Relaxed structures from a DFT study of interstitial Al at the C core of the Lomer edge dislocation in SiC (F-43m)

They can include metastable forms and reference structures, such as a clean host or a free molecule. Learned potentials proposed many of the starting structures, and made any amorphous part.

The defect in the dipole's cell (AlC280Si280, net moment 1 μB), relaxed in r2SCAN:
561
Lattice="15.3561 -15.482 -1.5404 15.3562 15.482 1.5401 0 0 12.3218" pbc="T T T"
Si 15.373 -13.807 0.004
C 17.01 -12.713 0.003
C 13.977 -12.633 0.007
Si 15.759 -9.393 0.003
Si 18.837 -9.433 0.002
Si 12.745 -9.327 0.003
Si 9.729 -9.23 -0.002
C 14.281 -8.269 0.002
C 17.319 -8.299 0.002
C 20.435 -8.339 0.001
C 8.187 -8.215 0
C 11.269 -8.225 0.001
Si 6.653 -5.177 0.001
Si 9.722 -5.177 0.001
Si 12.723 -5.086 0.001
Si 15.713 -4.997 0.001
Si 18.798 -4.95 0.001
Si 21.95 -4.88 0.001
Si 25.137 -4.88 0.001
C 8.187 -4.188 0.001
C 5.186 -4.07 0.001
C 11.188 -4.07 0.001
C 14.145 -3.915 0.001
C 17.187 -3.865 0.001
C 20.308 -3.79 0.001
C 26.779 -3.791 0.001
C 23.543 -3.726 0.001
Si 7.044 -1.05 0.001
Si 9.33 -1.05 0.001
Si 4.217 -0.68 0.001
Si 12.158 -0.68 0.001
Si 1.214 -0.583 0.001
Si 15.161 -0.583 0.001
Si 18.153 -0.519 0.001
Si 28.934 -0.519 0.001
Si 21.062 -0.32 0.001
Si 26.026 -0.32 0.001
Al 23.544 -0.223 0
C 15.101 -14.899 1.539
Si 14.102 -11.554 1.547
Si 17.146 -11.623 1.544
C 18.776 -10.55 1.543
C 15.686 -10.482 1.545
C 12.695 -10.375 1.547
Si 8.187 -7.203 1.54
Si 11.268 -7.204 1.541
Si 14.283 -7.204 1.543
Si 17.321 -7.191 1.543
Si 20.431 -7.192 1.543
Si 23.543 -7.19 1.542
C 6.643 -6.192 1.541
C 9.731 -6.192 1.541
C 12.77 -6.131 1.542
C 15.779 -6.087 1.543
C 18.857 -6.071 1.543
C 21.982 -6.021 1.543
Si 8.187 -3.186 1.542
Si 5.261 -3.029 1.542
Si 11.114 -3.029 1.543
Si 14.012 -2.831 1.543
Si 17.047 -2.768 1.545
Si 20.183 -2.672 1.544
Si 26.904 -2.673 1.543
Si 23.543 -2.509 1.466
C 6.775 -2.057 1.542
C 9.599 -2.057 1.542
C 3.951 -1.762 1.541
C 12.423 -1.762 1.541
C 15.421 -1.671 1.541
C 18.483 -1.608 1.538
C 28.604 -1.608 1.538
C 21.61 -1.429 1.526
C 25.477 -1.429 1.525
Si 6.255 1.439 1.542
Si 10.119 1.439 1.542
Si 3.085 1.605 1.543
Si 13.289 1.605 1.543
Si 16.357 1.675 1.544
Si 22.192 2.064 1.529
Si 24.895 2.064 1.529
C 8.187 2.416 1.542
C 4.804 2.663 1.542
C 11.57 2.663 1.542
C 14.721 2.769 1.543
C 17.753 2.849 1.547
C 23.543 3.251 1.508
Si 6.625 5.961 1.542
Si 9.749 5.961 1.542
Si 12.893 6.049 1.542
Si 15.971 6.089 1.543
Si 18.985 6.155 1.543
Si 22.002 6.252 1.538
C 8.187 7.129 1.542
C 11.295 7.143 1.542
C 14.411 7.182 1.542
C 17.45 7.213 1.542
C 20.461 7.257 1.541
Si 19.007 10.396 1.541
Si 12.933 10.531 1.542
Si 16.017 10.484 1.542
C 14.544 11.617 1.541
C 17.585 11.567 1.541
Si 19.351 1.789 1.552
Si 27.736 1.789 1.552
C 20.651 3.054 1.555
C 26.436 3.053 1.554
Si 15.335 -13.816 3.082
C 16.988 -12.72 3.082
C 13.936 -12.649 3.082
Si 15.756 -9.393 3.084
Si 18.836 -9.433 3.083
Si 12.743 -9.326 3.085
Si 9.725 -9.234 3.077
C 14.279 -8.269 3.085
C 17.318 -8.299 3.084
C 20.435 -8.339 3.083
C 8.187 -8.217 3.08
C 11.266 -8.227 3.08
Si 6.653 -5.177 3.082
Si 9.722 -5.177 3.082
Si 12.724 -5.085 3.083
Si 15.717 -4.995 3.084
Si 18.804 -4.947 3.084
Si 21.957 -4.853 3.072
Si 25.13 -4.853 3.072
C 8.187 -4.188 3.083
C 5.185 -4.071 3.083
C 11.189 -4.071 3.083
C 14.148 -3.915 3.083
C 17.193 -3.864 3.084
C 20.313 -3.786 3.082
C 26.773 -3.786 3.082
C 23.543 -3.643 3.057
Si 7.04 -1.047 3.082
Si 9.334 -1.047 3.082
Si 4.194 -0.68 3.082
Si 12.18 -0.68 3.082
Si 1.154 -0.582 3.081
Si 15.22 -0.582 3.081
Si 18.314 -0.51 3.079
Si 28.773 -0.51 3.079
Si 21.494 -0.351 3.082
Si 25.593 -0.351 3.082
C 5.911 0.378 3.081
C 10.463 0.378 3.082
C 2.823 0.518 3.081
C 13.552 0.519 3.081
C 16.629 0.583 3.079
C 19.716 0.686 3.078
C 27.371 0.686 3.078
C 22.718 1.05 3.065
C 24.369 1.049 3.065
Si 8.187 3.589 3.083
Si 4.921 3.77 3.083
Si 11.453 3.77 3.083
Si 14.584 3.859 3.084
Si 17.628 3.928 3.088
Si 20.586 4.094 3.084
Si 26.5 4.094 3.084
Si 23.543 4.242 3.057
C 6.602 4.798 3.083
C 9.772 4.798 3.083
C 12.955 4.931 3.083
C 16.045 5 3.085
C 19.036 5.107 3.087
C 22.015 5.239 3.073
C 25.072 5.239 3.072
Si 11.3 8.29 3.084
Si 14.409 8.291 3.083
Si 17.447 8.278 3.083
Si 20.463 8.278 3.081
C 12.874 9.411 3.083
C 15.952 9.395 3.083
C 18.96 9.351 3.082
C 9.749 9.46 3.083
Si 14.684 12.714 3.085
Si 17.718 12.651 3.083
C 16.309 13.811 3.081
C 15.086 -14.904 4.622
Si 14.087 -11.563 4.622
Si 17.137 -11.627 4.622
C 18.771 -10.552 4.622
C 15.676 -10.487 4.622
C 12.682 -10.384 4.622
Si 8.187 -7.206 4.622
Si 11.266 -7.206 4.622
Si 14.285 -7.201 4.623
Si 17.324 -7.189 4.623
Si 20.436 -7.186 4.621
Si 23.543 -7.183 4.62
C 6.644 -6.193 4.622
C 9.73 -6.193 4.622
C 12.77 -6.132 4.623
C 15.781 -6.085 4.623
C 18.861 -6.068 4.623
C 21.989 -6.008 4.618
Si 8.187 -3.184 4.622
Si 5.256 -3.026 4.622
Si 11.118 -3.026 4.622
Si 14.027 -2.827 4.622
Si 17.078 -2.758 4.622
Si 20.238 -2.658 4.62
Si 26.849 -2.658 4.62
Si 23.543 -2.508 4.612
C 6.773 -2.055 4.622
C 9.601 -2.055 4.622
C 3.94 -1.762 4.622
C 12.434 -1.762 4.622
C 15.446 -1.671 4.621
C 18.537 -1.607 4.619
C 28.55 -1.607 4.619
C 21.75 -1.471 4.616
C 25.337 -1.471 4.616
Si 6.245 1.438 4.622
Si 10.129 1.438 4.622
Si 3.065 1.601 4.622
Si 13.309 1.601 4.622
Si 16.395 1.666 4.622
Si 19.416 1.762 4.623
Si 27.67 1.762 4.623
Si 22.251 2.07 4.614
Si 24.835 2.07 4.614
C 8.187 2.417 4.623
C 4.794 2.662 4.622
C 11.581 2.661 4.622
C 14.743 2.762 4.622
C 17.795 2.833 4.623
C 20.694 3.036 4.621
C 26.393 3.036 4.621
C 23.543 3.302 4.615
Si 6.625 5.961 4.623
Si 9.749 5.961 4.623
Si 12.895 6.049 4.624
Si 15.974 6.088 4.625
Si 18.988 6.156 4.625
Si 22.005 6.248 4.617
C 8.187 7.13 4.623
C 11.296 7.143 4.624
C 14.413 7.182 4.624
C 17.451 7.213 4.625
C 20.465 7.255 4.62
Si 19.006 10.396 4.623
Si 12.927 10.535 4.624
Si 16.014 10.487 4.624
C 14.538 11.618 4.625
C 17.582 11.567 4.623
Si 15.335 -13.816 6.161
C 16.988 -12.72 6.162
C 13.936 -12.649 6.161
Si 15.757 -9.394 6.16
Si 18.837 -9.431 6.161
Si 12.743 -9.327 6.159
Si 9.725 -9.234 6.167
C 14.279 -8.269 6.16
C 17.319 -8.3 6.161
C 20.438 -8.335 6.161
C 8.187 -8.217 6.164
C 11.266 -8.227 6.164
Si 6.652 -5.176 6.162
Si 9.723 -5.176 6.162
Si 12.727 -5.083 6.162
Si 15.723 -4.991 6.162
Si 18.812 -4.94 6.162
Si 21.964 -4.855 6.162
Si 25.123 -4.855 6.162
C 8.187 -4.187 6.162
C 5.183 -4.069 6.162
C 11.191 -4.069 6.162
C 14.153 -3.913 6.162
C 17.203 -3.858 6.162
C 20.327 -3.779 6.162
C 26.76 -3.779 6.162
C 23.543 -3.664 6.162
Si 7.039 -1.045 6.162
Si 9.335 -1.045 6.162
Si 4.188 -0.68 6.162
Si 12.186 -0.68 6.162
Si 1.142 -0.583 6.162
Si 15.233 -0.583 6.162
Si 18.336 -0.513 6.162
Si 28.751 -0.513 6.162
Si 21.535 -0.363 6.162
Si 25.552 -0.363 6.162
C 5.907 0.377 6.162
C 10.468 0.377 6.162
C 2.814 0.516 6.162
C 13.56 0.517 6.162
C 16.645 0.578 6.162
C 19.742 0.674 6.162
C 27.345 0.674 6.162
C 22.723 1.059 6.162
C 24.364 1.059 6.162
Si 8.187 3.589 6.162
Si 4.918 3.769 6.162
Si 11.457 3.769 6.162
Si 14.593 3.855 6.162
Si 17.643 3.919 6.162
Si 20.604 4.085 6.162
Si 26.483 4.085 6.162
Si 23.543 4.264 6.162
C 6.601 4.798 6.163
C 9.773 4.798 6.163
C 12.959 4.929 6.163
C 16.055 4.994 6.162
C 19.049 5.098 6.162
C 22.014 5.248 6.162
C 25.073 5.248 6.162
Si 11.295 8.296 6.161
Si 14.407 8.293 6.163
Si 17.445 8.28 6.163
Si 20.465 8.276 6.162
C 18.961 9.349 6.163
C 12.87 9.414 6.164
C 15.949 9.397 6.164
C 9.742 9.474 6.159
Si 14.652 12.724 6.162
Si 17.703 12.655 6.162
C 16.284 13.811 6.161
C 15.101 -14.9 7.704
Si 14.102 -11.554 7.696
Si 17.147 -11.623 7.699
C 18.776 -10.55 7.7
C 15.686 -10.482 7.698
C 12.695 -10.376 7.696
Si 8.187 -7.203 7.703
Si 11.269 -7.204 7.702
Si 14.285 -7.203 7.7
Si 17.324 -7.19 7.7
Si 20.436 -7.186 7.703
Si 23.543 -7.183 7.703
C 6.643 -6.192 7.702
C 9.731 -6.192 7.702
C 12.772 -6.131 7.701
C 15.782 -6.086 7.7
C 18.861 -6.068 7.7
C 21.989 -6.008 7.705
Si 8.187 -3.184 7.702
Si 5.256 -3.026 7.702
Si 11.119 -3.026 7.702
Si 14.027 -2.827 7.702
Si 17.078 -2.758 7.702
Si 20.238 -2.658 7.704
Si 26.849 -2.658 7.704
Si 23.543 -2.508 7.712
C 6.773 -2.055 7.702
C 9.601 -2.055 7.702
C 3.94 -1.762 7.702
C 12.434 -1.762 7.702
C 15.447 -1.671 7.703
C 18.537 -1.607 7.705
C 28.55 -1.607 7.705
C 21.75 -1.471 7.708
C 25.337 -1.471 7.708
Si 6.245 1.438 7.702
Si 10.129 1.438 7.702
Si 3.065 1.601 7.702
Si 13.309 1.601 7.702
Si 16.395 1.666 7.702
Si 19.416 1.762 7.701
Si 27.67 1.761 7.701
Si 22.251 2.07 7.71
Si 24.835 2.07 7.709
C 8.187 2.417 7.702
C 4.794 2.661 7.702
C 11.58 2.661 7.702
C 14.743 2.762 7.702
C 17.795 2.833 7.701
C 20.694 3.036 7.703
C 26.393 3.036 7.703
C 23.543 3.302 7.709
Si 6.626 5.963 7.702
Si 9.748 5.963 7.702
Si 12.893 6.05 7.701
Si 15.974 6.088 7.7
Si 18.987 6.155 7.7
Si 22.005 6.248 7.707
C 8.187 7.135 7.702
C 11.293 7.147 7.702
C 14.412 7.182 7.701
C 17.451 7.213 7.7
C 20.465 7.254 7.704
Si 19.003 10.399 7.702
Si 12.918 10.541 7.702
Si 16.007 10.491 7.702
C 14.528 11.624 7.702
C 17.577 11.569 7.702
Si 15.373 -13.807 9.239
C 17.01 -12.713 9.24
C 13.977 -12.633 9.237
Si 15.76 -9.393 9.24
Si 18.838 -9.432 9.241
Si 12.746 -9.327 9.24
Si 9.729 -9.23 9.245
C 14.281 -8.269 9.241
C 17.32 -8.299 9.241
C 20.436 -8.339 9.241
C 8.187 -8.216 9.243
C 11.269 -8.225 9.242
Si 6.652 -5.176 9.242
Si 9.722 -5.176 9.242
Si 12.725 -5.085 9.241
Si 15.717 -4.996 9.24
Si 18.804 -4.948 9.24
C 8.187 -4.188 9.242
C 5.184 -4.07 9.241
C 11.19 -4.07 9.241
C 14.149 -3.915 9.241
C 17.193 -3.864 9.239
C 20.313 -3.786 9.242
C 26.773 -3.786 9.242
Si 7.04 -1.047 9.242
Si 9.334 -1.047 9.242
Si 4.194 -0.68 9.242
Si 12.18 -0.68 9.242
Si 1.154 -0.582 9.243
Si 15.22 -0.582 9.243
Si 18.314 -0.51 9.245
Si 28.773 -0.51 9.244
Si 21.494 -0.351 9.242
Si 25.593 -0.351 9.242
C 5.911 0.378 9.242
C 10.463 0.378 9.243
C 2.823 0.518 9.243
C 13.552 0.518 9.243
C 16.629 0.583 9.245
C 19.716 0.685 9.246
C 27.371 0.685 9.246
Si 8.187 3.59 9.241
Si 4.922 3.771 9.241
Si 11.452 3.77 9.241
Si 14.584 3.859 9.24
Si 17.628 3.928 9.236
Si 20.586 4.094 9.24
Si 26.5 4.094 9.24
C 6.603 4.799 9.241
C 9.772 4.799 9.241
C 12.954 4.932 9.24
C 16.045 5 9.239
C 19.036 5.106 9.237
Si 11.295 8.296 9.243
Si 14.406 8.292 9.24
Si 17.445 8.279 9.24
Si 20.462 8.278 9.242
C 12.87 9.413 9.241
C 15.949 9.396 9.24
C 18.959 9.351 9.241
C 9.742 9.473 9.246
Si 14.652 12.724 9.243
Si 17.703 12.655 9.242
C 16.284 13.811 9.243
Si 21.957 -4.853 9.252
Si 25.13 -4.853 9.252
C 23.543 -3.643 9.267
C 22.718 1.049 9.259
C 24.369 1.049 9.259
Si 23.543 4.242 9.266
C 22.015 5.238 9.251
C 25.072 5.238 9.251
C 15.193 -14.891 10.783
Si 14.108 -11.552 10.783
Si 17.151 -11.621 10.782
C 15.69 -10.481 10.782
C 18.779 -10.549 10.782
C 12.697 -10.377 10.782
Si 8.187 -7.202 10.782
Si 11.269 -7.204 10.782
Si 14.284 -7.204 10.782
Si 17.322 -7.191 10.782
Si 20.431 -7.192 10.781
Si 23.543 -7.19 10.782
C 6.643 -6.192 10.782
C 9.732 -6.192 10.782
C 12.771 -6.131 10.782
C 15.779 -6.087 10.781
C 18.857 -6.071 10.781
C 21.982 -6.021 10.781
Si 8.187 -3.185 10.782
Si 5.26 -3.029 10.782
Si 11.114 -3.029 10.782
Si 14.013 -2.831 10.781
Si 17.047 -2.768 10.779
Si 20.183 -2.673 10.78
Si 26.903 -2.673 10.78
C 6.775 -2.057 10.782
C 9.599 -2.057 10.782
C 3.951 -1.762 10.783
C 12.424 -1.762 10.783
C 15.422 -1.671 10.783
C 18.483 -1.608 10.786
C 28.604 -1.608 10.786
C 21.61 -1.429 10.798
C 25.477 -1.429 10.798
Si 6.255 1.439 10.782
Si 10.119 1.439 10.782
Si 3.085 1.605 10.781
Si 13.289 1.605 10.781
Si 16.357 1.675 10.78
Si 19.351 1.789 10.772
Si 27.736 1.789 10.772
Si 22.192 2.064 10.795
Si 24.895 2.064 10.795
C 8.187 2.416 10.781
C 4.804 2.663 10.782
C 11.57 2.663 10.782
C 14.72 2.768 10.781
C 17.753 2.849 10.777
C 20.651 3.053 10.769
C 26.436 3.053 10.769
C 23.543 3.251 10.816
Si 6.626 5.962 10.782
Si 9.748 5.961 10.782
Si 12.893 6.049 10.781
Si 15.971 6.089 10.781
Si 18.985 6.155 10.781
Si 22.002 6.252 10.785
C 8.187 7.131 10.782
C 11.295 7.143 10.781
C 14.411 7.182 10.781
C 17.449 7.213 10.781
C 20.461 7.257 10.782
Si 19.005 10.397 10.781
Si 12.927 10.534 10.781
Si 16.013 10.486 10.78
C 14.538 11.618 10.78
C 17.581 11.567 10.781
Si 23.543 -2.509 10.858
C 5.924 0.38 12.323
C 10.45 0.379 12.323
C 2.857 0.521 12.323
C 13.518 0.521 12.323
C 16.538 0.591 12.323
C 19.458 0.707 12.323
C 27.629 0.707 12.323
C 22.165 1.062 12.323
C 24.923 1.062 12.323
Si 8.187 3.589 12.323
Si 4.925 3.771 12.323
Si 11.45 3.771 12.323
Si 14.579 3.861 12.323
Si 17.622 3.93 12.323
Si 20.586 4.091 12.323
Si 26.501 4.091 12.323
Si 23.543 4.254 12.323
C 6.604 4.798 12.323
C 9.771 4.798 12.323
C 12.952 4.932 12.323
C 16.041 5.001 12.323
C 19.034 5.105 12.323
C 22.011 5.243 12.323
C 25.076 5.243 12.323
Si 11.299 8.29 12.321
Si 14.409 8.29 12.322
Si 17.446 8.278 12.322
Si 20.462 8.278 12.322
C 12.873 9.41 12.322
C 15.951 9.395 12.322
C 18.959 9.351 12.322
C 9.749 9.46 12.322
Si 14.684 12.714 12.32
Si 17.718 12.651 12.321
C 16.309 13.811 12.323
